Task: estimate the r2SCAN result for trigonal Ge4Si5C3 (space group P3m1).
Answer: lattice parameter a 3.504 Å and c 18.01 Å

Q: What does HSE06+D3 give for an atomically thin sheet of monoclinic N2S3Cl2 (thiodithiazyl dichloride) (space group P21) (number of layers: 2)?
A: The average distance from each atom to its closest neighbor is 1.800 Å, the vertical distance between the top and bottom atoms is 7.485 Å and the average layer-to-layer distance is 4.645 Å.

Task: estimate the MACE-MPA-0 (machine-learned potential) result for a neutral missing As atom (v_{As}) (site 1 of 7) in monoclinic Al2GaIn4As7 (space group Cm) (pure-element reservoirs, 42-atom supercell).
Answer: formation energy E_f 2.58 eV

Q: What does HSE06 give for the (11-20) surface of WCr3Al2C2 (space group P3m1) (5.7 Å film) (remark: doubtful: it includes the strain energy of another functional's geometry)?
A: The specific surface energy is 1.63 J/m².

Q: What does MACE-MPA-0 (machine-learned potential) give for ZrPdSn (space group Pnma) (remark: doubtful: it relaxed to a cell whose proportions differ from the given one's by over 8%)?
A: The lowest zone-center optical phonon frequency (negative if imaginary) is -34.88 cm^-1.

Task: estimate the r2SCAN result for rhombohedral BiRb2CsF6 (space group R3).
Answer: computed maximum gap around the Fermi energy 5.356 eV and computed E_LUMO − E_HOMO 5.356 eV

Task: estimate the WC result for monoclinic WVO5 (space group C2/c).
Answer: N(E) within ~0.4 eV of EF 0.378 states/eV per atom

Q: What does r2SCAN+SOC give for a (110)-oriented surface of monoclinic Al2Zn2Au5 (space group C2/m) (thickness t = 8.2 Å)?
A: The work function is 4.67 eV.

Task: estimate the PET-OMat-S (machine-learned potential) result for a (10-10)-oriented surface of hexagonal PtTe (space group P63/mmc) (thickness t = 3.7 Å).
Answer: specific surface energy 0.25 J/m²

Task: estimate the LDA result for Ge substituting for As (Ge_{As}) in rhombohedral Ta2BaAs2O11 (space group R-3m) (25% Ge-doped).
Answer: total spin moment per cell 1 Bohr magnetons

Task: estimate the r2SCAN+SOC result for Zn substituting for Cd (Zn_{Cd}) in orthorhombic CdAg2GeS4 (space group Pna21) (1-in-4 replacement).
Answer: substitution energy E_sub -0.24 eV

Q: What does PBEsol give for Zn substituting for In (Zn_{In}) (site 2 of 2) in rhombohedral In2YCsCl6 (space group R3) (1-in-6 replacement)?
A: The total spin moment per cell is 1 Bohr magnetons and the largest local spin magnetic moment μ_spin is 0.351 Bohr magnetons.